* α-Ga2O3 in R-3c, As on O's site, charge +5, As relaxed off the site, like an interstitial beside a vacancy: DFT-r2SCAN (remark: rough, as a distortion around the defect is nearly unstable) longitudinal spring constant between arsenic and its nearest oxygen atom among the neighbors of its relaxed and initial positions 23.4 eV/Å², spring constant for stretching between arsenic and the 2nd closest oxygen atom adjacent to it or to its initial position 18.1 eV/Å², As–O stretching force constant for the 3rd nearest O among the neighbors of As and of its initial site 0.4 eV/Å², longitudinal spring constant between arsenic and its nearest gallium atom among the neighbors of its relaxed and initial positions 5.2 eV/Å², spring constant for stretching between arsenic and the 2nd closest gallium atom adjacent to it or to its initial position 2.4 eV/Å², As–Ga stretching force constant for the 3rd nearest Ga among the neighbors of As and of its initial site 1.9 eV/Å²